Simulation summary

1. oxygen vacancy near the a-HfO2/a-In3GaZn2O8 interface, d = 5.5 Å from interface 2 into a-In3GaZn2O8, first shell 1 Ga / 1 In / 1 Zn, EF = EV (a-In3GaZn2O8), μ ref. O2 molecule: HISS (remark: one site in one model; not checked against measurements) defect formation energy in charge state +1 0.80 eV, defect formation energy in charge state 0 3.60 eV
2. monoclinic HfO2 (space group P21/c), interstitial Ti, with the pure elements as reservoirs: rev-vdW-DF2 with HSE06 band edges (remark: a lower state may be missing; an unsure finite-size correction; not checked against measurements) energy of defect formation with the Fermi level at the gap centre 0.60 eV, lowest-formation-energy charge state at midgap 3 e
3. low-density amorphous InGaZnO4 (5.53 g/cm³), In atom (neighbours O at 2.06, 2.06, 2.11, 2.13 and 2.23 Å; H at 2.11 Å; nearest metal Zn at 3.11 Å; 2.11 Å from the defect) at interstitial H (charge 0; as H on metal; nearest metals In at 2.1 Å, In at 2.7 Å, In at 2.8 Å, Zn at 3.0 Å and In at 3.4 Å): LAK on r²SCAN geometries (remark: a learned potential made the glass; this form is never the stable one in HSE06) s-projected atomic spin population (PAW sphere) -0.009 electrons, p-projected spin density integrated over the atomic PAW sphere -0.004 electrons, d contribution to the atomic spin moment inside the PAW sphere 0.011 electrons
4. 4-atom Rh cluster on CH3-terminated Si(111), with one CH3 per top-layer Si atom, most stable cluster geometry obtained, surface reaction not included: PBEsol (remark: the same calculation in r2SCAN+rVV10 missed its lab check; may include a change of the surface itself; an atom lies within the surface; includes the cost of raising sunken adatoms to the surface; rests on an intact structure that is metastable against reacting with the surface) energy per atom to break the cluster up completely into isolated adatoms on the surface -2.44 eV, adatom detachment energy (one atom, final state an isolated adatom) -2.19 eV
5. the reaction Zn(C2H5)2* + MoO2I2* → Zn(C2H5)2I* + MoO2I* on Mo(110): harmonic transition-state theory on rev-vdW-DF2 (remark: this method missed its lab check on barriers; only an estimate, as no saddle converged; a reactant or product has no intact minimum) lg(kf/s⁻¹) at 200 °C, site-normalised, unit coverages 1.2, lg(kf/s⁻¹) at 300 °C, site-normalised, unit coverages 3.1, lg(kf/s⁻¹) at 400 °C, site-normalised, unit coverages 4.4
6. H_O at the 180° domain wall on (010) in polar orthorhombic Hf0.5Zr0.5O2 (space group Pca2_1), Pbca-type DW (tetragonal-mode reversal, no polar-layer shift), alternating (001) cation planes, charge state +1, 3-coordinate O site at (0.25, 0.75, 0.25) of the nonpolar parent, 53 Å² of DW per defect, DW migration with O crossing the cation plane: LDA on r²SCAN+rVV10 geometries (remark: not checked against measurements) activation energy for motion of an equal area of pristine domain wall 0.766 eV
7. initially bare C-type (bixbyite) In2O3(111) after HCl adsorption to a surface coverage of 1.7 per square nanometer, in-plane supercell area: 1.78 nm2: RPBE//r²SCAN+rVV10 ΔE_vac vs. the unmodified surface (referenced to the potential deep in the slab) 0.00 eV
8. LaGeI (space group P-3m1, trigonal), at the r2SCAN equilibrium geometry: PBEsol + Boltzmann transport with a constant mean free path (remark: the same calculation in r2SCAN missed its lab check; without dispersion, so weakly bound layers or chains may lie too far apart; so anisotropic that a polycrystal's value can lie far from the mean; numerically unsure, as it hardly conducts in one direction) apparent carrier density 1/(e·abs(⟨RH⟩)) at 295 K 0.274 ×10²² cm⁻³
9. a free-standing (011) film of 12 cation layers cut from polar orthorhombic (Pca21) ZrO2, polar axis c, with 1 × (F⁻ added on the positive face and O replaced by F on the negative face) per 38 Å² cell: r²SCAN+rVV10 (remark: not checked against measurements) deviation of the cation interplanar spacing d_7,8 from its bulk value (planes indexed from the surface with positive polarization charge) -0.5 %, deviation of the cation interplanar spacing d_8,9 from its bulk value (planes indexed from the surface with positive polarization charge) 0.8 %, deviation of the cation interplanar spacing d_9,10 from its bulk value (planes indexed from the surface with positive polarization charge) -1.4 %, deviation of the cation interplanar spacing d_10,11 from its bulk value (planes indexed from the surface with positive polarization charge) 4.4 %, deviation of the cation interplanar spacing d_11,12 from its bulk value (planes indexed from the surface with positive polarization charge) -9.6 %
10. clean Co(0001), reaction [C2H3O2]* + MoCl5 → Cl* + [C2H3O2]MoCl4* at a full inhibitor layer of acetic acid (bound by AcOH → C2H3O2* + ½ H2; 6.8 per nm²), 1.47 nm² periodic slab model: optB88-vdW//r²SCAN+rVV10 (remark: not checked against measurements; an unconfirmed saddle; the adsorbed precursor is ionized, so this holds only at about one per cell) activation barrier relative to the adsorbed state 1.84 eV
11. orthorhombic antipolar Hf0.5Zr0.5O2 (space group No. 61, Pbca) containing yttrium on 6.25% of its cation sites and charge-balancing oxygen vacancies on 1.56% of its O sites, epitaxially strained to the (111) plane of the polar phase at -2% biaxial strain, in its own lowest-energy orientation, single Hf15Zr15Y2O63 SQS: HSE06 on r²SCAN+rVV10 geometries (remark: not checked against measurements) energy of the highest filled state with respect to the polar Pca2_1 film's, with the anions as the alignment reference -0.10 eV, conduction-band offset relative to the polar Pca21 film (anion-aligned) -0.04 eV
12. hydrogen-free a-SiOC containing 9 at.% carbon (Si42C10O64 cell), one Ar atom, single-cell bottleneck in a ring containing 6 silicon, 1 carbon and 5 oxygen atoms, center-to-nearest-atom distance 1.79 Å in the pristine glass, closest approach 2.44 Å between Ar and O: rev-vdW-DF2 on r²SCAN+rVV10 geometries (remark: not checked against measurements; the glass is a bond-switching model) percolation barrier for permeation through the glass, measured from the free gas 3.13 eV, migration barrier from the lowest-energy site to the highest saddle point on the most favorable path through the glass 3.42 eV
13. a-Al2O3 with an OH site density of 7.2 sites/nm², reaction [C6H5N]H* + Mo(NtBu)2(NMe2)2 → [C6H5N]Mo(NtBu)2(NMe2)* + HNMe2 (Mo(NtBu)2(NMe2)2 = bis(tert-butylimido)bis(dimethylamido)molybdenum) at a full inhibitor layer of aniline (bound by aniline + OH* → C6H6N* + H2O; 4.5 per nm²), less one molecule per cell,, 1.11 nm² periodic slab model: HSE06-D3(BJ)//r²SCAN+rVV10 (remark: not checked against measurements; crowded by its periodic images; one patch of a glass that a learned potential made; the slab has a lower form) activation barrier relative to the adsorbed state 2.77 eV
14. fluorinated silica glass (SiOF) at 7 at.% F (simulated as Si36F8O68), one Xe atom: rev-vdW-DF2 on r²SCAN+rVV10 geometries (remark: not checked against measurements; the glass is a bond-switching model) E_sol (most stable site, vs. free gas, < 0 if bound, median of 5 cells) -0.23 eV
15. a-SiO2 with an OH site density of 4.1 sites/nm², RuO4 adsorbed on a full inhibitor layer of 2,2,6,6-tetramethyl-3,5-heptanedione (enol) (bound by Hthd + OH* → C11H19O2* + H2O; 1.4 per nm²), 1.45 nm² periodic slab model: transition-state theory on r²SCAN+rVV10 (remark: not checked against measurements; one patch of a glass that a learned potential made; the reference layer relaxed to a lower form; the slab has a lower form; with estimated vibrations) molecular desorption activation energy from the local Arrhenius slope at 250 °C 0.39 eV, log10 of the prefactor of molecular desorption in s⁻¹ at 250 °C 15.4, log10(k_des/s⁻¹) for molecular desorption at 150 °C 10.7, log10(k_des/s⁻¹) for molecular desorption at 250 °C 11.6, log10(k_des/s⁻¹) for molecular desorption at 350 °C 12.2
16. In-Ga-Zn oxide (amorphous, 1:3:6 metal atomic ratio), O atom (bonded to 2 Ga and 2 Zn; 2.56 Å from the defect) at interstitial H (charge -1; as H on metal; nearest metals Zn at 1.7 Å, Zn at 1.7 Å, Ga at 2.6 Å, Zn at 2.7 Å and Ga at 3.0 Å): LAK on r²SCAN geometries (remark: such values missed their lab check; a learned potential made the glass; usually not the lowest form at this charge) ¹⁷O quadrupole coupling C_Q (eQV_zz/h) -2.29 MHz
17. zinc-blende ZnS, zinc divacancy, minimum-energy configuration at every charge state: HSE06 (remark: not checked against measurements) relaxation volume for q = -2, EF at the VBM -7.8 Å3, ΔV_rel (q = -2, EF = EC) -28.0 Å3, lower bound over defect orientations of the formation energy change per unit tensile biaxial strain in the (001) plane, charge -2, Fermi level at VBM -1 meV/%, maximum dE_f/dε over defect orientations for biaxial tensile strain in the (001) plane, q = -2, EF at the VBM 92 meV/%, dE_f/dε for uniaxial stress ∥ [110] (ε > 0 in tension, q = -2, EF = E_VBM, min. over orientations) -5 meV/%, maximum strain derivative of the defect formation energy over orientations, uniaxial tension along [110], charge state -2, Fermi level at the VBM 77 meV/%
18. zinc-blende GaAs (space group F-43m), B on Ga's site next to a vacancy of As, in its lowest form at each charge: DD-r²SCAN lowest principal value of the force dipole tensor at defect charge q = +1, Fermi level at the top of the valence band (positive when it dilates the crystal) -20.5 eV, intermediate principal value of the elastic dipole tensor (positive = expansive) for charge state +1, Fermi level at the VBM -10.4 eV, maximum eigenvalue of the elastic dipole tensor Pij for q = +1 and EF = E_VBM (positive = expansive) -1.8 eV
19. Si–O bond cleavage in the low-k organosilicate cluster model Si(OSiH3)2(CH3)–OSiH3 by HF2⁻ with NH4⁺ in aqueous solution, 3 additional explicit water molecules, 1 M preassociated etchant, associative pathway: ωB97M-V/C-PCM//B3LYP-D4 (remark: this method missed its lab check; the change with temperature is unreliable) log10 of the reaction rate per bond in 1/s from the Eyring equation at 80 °C with the preassociated etchant complex at 1 M 0.3
20. In-Ga-Zn oxide (amorphous, 4:2:3 metal atomic ratio), Zn atom (bonded to 5 O at 1.96 to 2.15 Å), undefected host, quenched structure no. 6: HSE06 on r²SCAN geometries (remark: such values missed their lab check; a learned potential made the glass) zinc-67 quadrupolar coupling C_Q 25.6 MHz
21. a 4-atom Rh cluster on graphene, lowest heaped or upright form: r²SCAN+rVV10 minimum Rh–Rh distance within the cluster 2.43 Å, closest contact with a surface C atom 2.20 Å, net atomic charge summed over the cluster, Bader method 0.47 e, total Hirshfeld spin moment of the cluster 5.7 μB, cluster–support adhesion energy, E_adh (gas-phase cluster fixed in the adsorbed geometry as reference, positive for binding) 2.59 eV
22. Ir (space group Fm-3m), free-standing 2.22 nm thick (111) film, 10 atomic layers: RPBE on rescaled r²SCAN geometries (remark: this method missed its lab check on elements' work functions) work function 5.35 eV
23. β-silicon nitride, pair made of substitutional germanium on the silicon site and a hydrogen interstitial defect, q = -1, point group Cs: PBEsol at r²SCAN's lattice bond length r(H–N) in the defect centre 1.026 Å, H···A distance (A = nearest acceptor faced by the defect H, here N) 2.238 Å
24. CHNH2 on the Ni/Si-terminated (111) surface of NiSi: r²SCAN+rVV10//rev-vdW-DF2 (remark: the same calculation in rev-vdW-DF2 missed its lab check) formation energy E_f with respect to gaseous CH4, NH3 and H2 0.34 eV
25. Cu_Ta substitutional defect in amorphous Ru37Ta37N26, unweighted average over sites: r²SCAN (remark: a learned potential made the glass) QB(Cu) 0.15 e, Cu Bader volume 12.5 Å3, Cu magnetic moment 0.0 μB, separation of the copper atom from its closest neighbor 2.18 Å
26. Cu2O(100) with a bridging OH density of 5.6 nm⁻², as a model of the native oxide on Cu, trimethylaluminium adsorbed, 1.43 nm² periodic slab model: transition-state theory on rev-vdW-DF2//r²SCAN+rVV10 (remark: not checked against measurements) molecular desorption activation energy from the local Arrhenius slope at 250 °C 1.06 eV, log10(k_des/s⁻¹) for molecular desorption at 150 °C 5.3, log10(k_des/s⁻¹) for molecular desorption at 250 °C 7.8, log10(k_des/s⁻¹) for molecular desorption at 350 °C 9.4, log10(k_des/s⁻¹) for molecular desorption at 450 °C 10.5
27. one added water molecule (whole or as two hydroxyls) in amorphous In-Ga oxide (In:Ga = 3:1): HSE06 (relaxed in HSE06) (remark: a learned potential made the glass; not checked against measurements, and a related check on crystals missed) standard deviation over sites beside voids of the energy as two hydroxyls less that as the whole molecule 0.48 eV
28. second transition state in the aqueous cleavage of the Si-O bond of Si(NHSiH3)2(OH)-OSiH3 (a cluster model of silicon oxynitride) by F⁻, 3 further explicit waters, etchant at 1 mol/L, associative path; at this point: Si-O breaks: B3LYP-D4/C-PCM length of the Si–O bond to the leaving group 2.614 Å, modulus of the imaginary frequency ωi 69 cm^-1
29. SiH2F2 adsorbed on Si-terminated ZrSi2(021) (axes c < a < b): rev-vdW-DF2 (remark: this method missed its lab check) E_ads (negative if bound) -0.34 eV, formation energy E_f with respect to gaseous HF, SiH4 and H2 -2.81 eV
30. gas-phase ion-pair formation e⁻ + ZnEt(OEt) → ZnEt⁺ + OEt⁻ + e⁻: r²SCAN-D4//ωB97X-D3(BJ) (remark: not checked against measurements) thermodynamic threshold (T = 0 K) 9.07 eV
31. one Bi atom on free-standing monolayer 1T-ZrS2 with two S vacancies, one in each face and as close as they can be, at the transition state for passing through: r²SCAN+rVV10 (remark: the spin state depends on the k-mesh) Bi magnetic moment (Hirshfeld) 0.01 μB, total spin magnetic moment 1 μB
32. O vacancy with 2 Al in place of Hf and Zr beside it near the interface of orthorhombic Hf0.5Zr0.5O2(100) on amorphous SiO2, offset 0.3 Å from interface no. 1 toward the interior of the orthorhombic Hf0.5Zr0.5O2: HISS (remark: one site in one model; one charge is only metastable; the same calculation in HSE06 missed its lab check) thermodynamic transition level (0/-1) with respect to the valence band maximum of orthorhombic Hf0.5Zr0.5O2 6.48 eV